First-principles data

[r2SCAN molecular dynamics] initially clean Mo(110) with 4.8 Cl atoms added per nm², recoil ejection of MoCl2 from the surface, outward-normal kick to the whole MoCl2 group incl. shared ligands, 10 Mo-Mo and 4 Cl-Mo bonds to the surface, Mo 1.82 Å below the highest atom, 0.84 nm² cell, 0 K, single trajectory at 9.885 eV recoil: magnetic moment within the MoCl2's atomic spheres (at 16.05 fs) = 0.00 μB, magnetic moment within the MoCl2's atomic spheres (at 33.48 fs) = 1.65 μB, magnetic moment within the MoCl2's atomic spheres (at 55.82 fs) = 2.76 μB, magnetic moment within the MoCl2's atomic spheres (at 77.63 fs) = 2.68 μB, magnetic moment within the MoCl2's atomic spheres (at 108.65 fs) = 3.06 μB, magnetic moment within the MoCl2's atomic spheres (at 148.84 fs) = 3.22 μB